Calculated properties

Q: What does r²SCAN give for Y2AgAl3 (Fmmm, no. 69)?
A: The mean Y Bader volume is 16.7 Å^3, the mean Ag Bader volume is 28.8 Å^3 and the mean Al Bader volume is 22.3 Å^3.

Task: estimate the r2SCAN+U result for Sr3CoRhO6 (C2/c, no. 15).
Answer: elastic constant C11 180 GPa, elastic constant C12 73.2 GPa, elastic constant C13 82.5 GPa, elastic constant C22 206 GPa, elastic constant C23 69.2 GPa and elastic constant C33 214 GPa

Task: estimate the r2SCAN+rVV10 result for La6Au2NS (P21/c, no. 14).
Answer: mean atoms-in-molecules (AIM) charge on La 1.25 e, mean atoms-in-molecules (AIM) charge on Au -2.07 e, mean atoms-in-molecules (AIM) charge on N -1.84 e and mean atoms-in-molecules (AIM) charge on S -1.50 e

Q: What does r2SCAN+rVV10 give for NpHI6 (C2/m, no. 12)?
A: The closest H–I contact distance is 1.91 Å and the closest Np–I contact distance is 2.88 Å.

Q: What does r²SCAN give for BaZn2Ga3 (P6/mmm, no. 191)?
A: The Ba 5p PDOS per atom integrated over occupied states is 6.0, the Ba 5p-band center vs. EF (occupied states) is -13.75 eV, the Zn 3d PDOS per atom integrated over occupied states is 10, the Zn 3d-band center vs. EF (occupied states) is -7.81 eV, the Ga 4s PDOS per atom integrated over occupied states is 1.4 and the Ga 4s-band center vs. EF (occupied states) is -6.12 eV.

Task: estimate the r²SCAN result for VMnCoIr (Pmmm).
Answer: K0 218 GPa

Q: What does r²SCAN give for NaNi4P3 (P4/mmm, no. 123)?
A: The absorptive part of the interband relative permittivity at 3 eV is 9.0 and the absorptive part of the interband relative permittivity at 5 eV is 6.7.

Q: What does r2SCAN+U give for orthoferrite EuFeO3 (Pnma)?
A: The dE_g/dP is -4.2 meV/GPa, the calculated ∂Eg/∂(ln V) is 0.78 eV, the calculated direct band gap deformation potential ∂Eg,dir/∂ln V is 0.80 eV, the logarithmic derivative of the magnetic moment with respect to volume is 0.11 and the incompressibility K is 183 GPa.

Q: What does r2SCAN shifted to the HSE06 gap give for Ba2OsN4 (P21/m, no. 11)?
A: The index of refraction along b at a wavelength of 589 nm is 2.43, the index of refraction at 589 nm for light polarized 35° from the c-axis is 2.45 and the n (λ = 589 nm, E at 17° to a) is 2.49.

Q: What does r2SCAN+rVV10 give for TlSrVS4 (P21/m, no. 11)?
A: The conduction-band effective mass is 1.50 m₀.

Q: What does r2SCAN+rVV10 give for C3H9N3O3 (P-1, no. 2)?
A: The dE_g/dP is 21.5 meV/GPa, the calculated ∂Eg/∂(ln V) is -0.29 eV, the calculated direct band gap deformation potential ∂Eg,dir/∂ln V is -0.34 eV and the incompressibility K is 13.6 GPa.

Task: estimate the r²SCAN result for Nb2CrMn (P4/mmm).
Answer: absorptive part of the interband relative permittivity at 3 eV 27 and absorptive part of the interband relative permittivity at 5 eV 18